DFT results

Compound; Space group; Case; Theory; Remark; Result
carbon; Fd-3m; substitutional boron paired with substitutional aluminum, charge -1, spin 1/2, about C3v symmetry, nucleus: C with 4 C at 1.52 to 1.55 Å, 2.28 Å from the atom with the most spin, mean of 3 alike; DD-PBE0 on HSE06 geometries; -; "isotropic ¹³C hyperfine coupling constant 38.5 MHz; dipolar ¹³C hyperfine coupling constant T (A∥ = a_iso + 2T) 4.68 MHz; Voronoi spin population of the atom 0.040 electrons"
4H-silicon carbide; -; interstitial hydrogen paired with a beryllium atom occupying a silicon lattice site, 4H polytype, charge 0, spin 1/2, on the quasi-cubic site of Si, about C1 symmetry, nucleus: C with 1 Be at 1.78 Å and 3 Si at 1.85 to 1.87 Å, 3.14 Å from the atom with the most spin; r2SCAN on HSE06 geometries; in a test radical the isotropic part was over 25% off the all-electron value; "isotropic ¹³C hyperfine coupling constant 15.6 MHz; dipolar ¹³C hyperfine coupling constant T (A∥ = a_iso + 2T) 10.4 MHz"